We ran r2SCAN+U on rhombohedral CsMnN<sub>3</sub>O<sub>6</sub> in R3, #146 and found that its electron effective mass m<sub>n</sub>* (density of states) is 21 m₀, its conduction-band effective DOS at 300 K is 2.4e+21 per cm³, its splitting between the lowest CB and the next like-spin CB is 0.01 eV, its effective mass (holes) is 7.2 m₀, its hole DOS effective mass is 7.8 m₀ and its valence-band effective DOS at 300 K is 5.5e+20 per cm³.
When orthorhombic Cs<sub>2</sub>Li<sub>2</sub>TiSe<sub>4</sub> (cesium lithium titanium selenide) in C222, #21 is calculated with r2SCAN+rVV10, the m<sub>e</sub>* along a is 1.3 m₀, the effective mass of electrons along the crystallographic c axis is 1.7 m₀ and the effective electron mass in the b direction is 5.9 m₀.
When monoclinic Sm<sub>2</sub>OS<sub>2</sub> in P2<sub>1</sub>/c, #14 is calculated with r2SCAN, the electric field gradient V<sub>zz</sub> at O is -1.05 ×10²¹ V/m², the EFG asymmetry parameter η at the O site is 0.38, the absolute value of eQV_zz/h at the oxygen nucleus is 0.650 MHz and the max. NQR freq. (O) is 0.190 MHz.
When tetragonal LiFeGaF<sub>6</sub> (lithium iron gallium fluoride) in P4<sub>2</sub>nm, #102 is calculated with HSE06, the largest unsigned sphere-projected magnetic moment among iron sites is 3.48 μB.